Simulation summary

tetragonal MgPd6Tl in I4mm by DFT-r2SCAN → modulus of rigidity 41 GPa, modulus of elasticity in tension 113 GPa
tetragonal Ti2TcIn in P4/mmm by DFT-r2SCAN → modulus of rigidity 77 GPa, modulus of elasticity in tension 198 GPa
orthorhombic Al4SiC4 in Pnma by DFT-r2SCAN → modulus of rigidity 135 GPa, modulus of elasticity in tension 324 GPa
monoclinic Ca2W3O8 in Cm by r2SCAN+rVV10 → modulus of rigidity 62 GPa, modulus of elasticity in tension 163 GPa
trigonal AsSe2 in P-3m1 by r2SCAN+rVV10 → modulus of rigidity 13 GPa, modulus of elasticity in tension 36 GPa
monoclinic Zr5NbC6 in C2/m by DFT-r2SCAN → modulus of rigidity 185 GPa, modulus of elasticity in tension 444 GPa
orthorhombic Mg2VN3 in Cmc21 by r2SCAN+rVV10 → modulus of rigidity 55 GPa, modulus of elasticity in tension 145 GPa
Sc3AuO in I4/mcm by DFT-r2SCAN → modulus of rigidity 72 GPa, modulus of elasticity in tension 180 GPa
InAs by r2SCAN+rVV10 → modulus of rigidity 29 GPa, modulus of elasticity in tension 74 GPa [experiment: shear modulus 30.5 GPa (isotropic average), Young's modulus 74 GPa]
tetragonal Cd4BeTe5 in I-4 by r2SCAN+rVV10 → modulus of rigidity 17 GPa, modulus of elasticity in tension 46 GPa
orthorhombic Ba2VN3 in Cmce by DFT-r2SCAN → modulus of rigidity 34 GPa, modulus of elasticity in tension 88 GPa
tetragonal PbHo5Te4 in I4/m by r2SCAN+rVV10 → modulus of rigidity 35 GPa, modulus of elasticity in tension 90 GPa
Sc4Ga2O in Fd-3m by DFT-r2SCAN → modulus of rigidity 51 GPa, modulus of elasticity in tension 131 GPa
tetragonal SrSc2O2 in I4/mmm by r2SCAN+rVV10 → modulus of rigidity 26 GPa, modulus of elasticity in tension 65 GPa
orthorhombic Sc4GeS3 in Cmmm by DFT-r2SCAN → modulus of rigidity 65 GPa, modulus of elasticity in tension 159 GPa
triclinic Ca4ReN4 in P-1 by DFT-r2SCAN → modulus of rigidity 53 GPa, modulus of elasticity in tension 133 GPa
tetragonal CaMg2H6 in P4/mmm by r2SCAN+rVV10 → modulus of rigidity 27 GPa, modulus of elasticity in tension 67 GPa
Sr2Al2SiO7 in Cmm2 by DFT-r2SCAN → modulus of rigidity 55 GPa, modulus of elasticity in tension 140 GPa
InGa3As4 in P-43m by r2SCAN+rVV10 → modulus of rigidity 41 GPa, modulus of elasticity in tension 103 GPa
HfTi4Se10 in P-3m1 by r2SCAN+D4 → modulus of rigidity 23 GPa, modulus of elasticity in tension 56 GPa
2H-CuScO2 by DFT-r2SCAN → modulus of rigidity 49 GPa, modulus of elasticity in tension 133 GPa
hexagonal TbHTe in P-6m2 by DFT-r2SCAN → modulus of rigidity 57 GPa, modulus of elasticity in tension 135 GPa
triclinic K2Si4O9 in P-1 by DFT-r2SCAN → modulus of rigidity 19 GPa, modulus of elasticity in tension 44 GPa [experiment: K2Si4O9 (amorphous): shear modulus 19.35 GPa, Young's modulus 48 GPa]
orthorhombic La5Ni6In11 in Cmmm by DFT-r2SCAN → modulus of rigidity 41 GPa, modulus of elasticity in tension 105 GPa
monoclinic AgBi3O6 in P2/m by DFT-r2SCAN → modulus of rigidity 33 GPa, modulus of elasticity in tension 87 GPa
LiSbTeO6 in P-31c by DFT-r2SCAN → modulus of rigidity 34 GPa, modulus of elasticity in tension 87 GPa
YZrN2 in R-3m by DFT-r2SCAN → modulus of rigidity 156 GPa, modulus of elasticity in tension 378 GPa
rhombohedral MgZrO3 in R-3 by r2SCAN+rVV10 → modulus of rigidity 78 GPa, modulus of elasticity in tension 201 GPa
Nd5AsTe4 in I4/mmm by r2SCAN+rVV10 → modulus of rigidity 32 GPa, modulus of elasticity in tension 82 GPa
Sc2Ni2Zn in P4/mbm by DFT-r2SCAN → modulus of rigidity 33 GPa, modulus of elasticity in tension 90 GPa
TlSc3N2 in P63/mmc by DFT-r2SCAN → modulus of rigidity 90 GPa, modulus of elasticity in tension 219 GPa
AcMgPb in I4/mmm by DFT-PBEsol → modulus of rigidity 28 GPa, modulus of elasticity in tension 69 GPa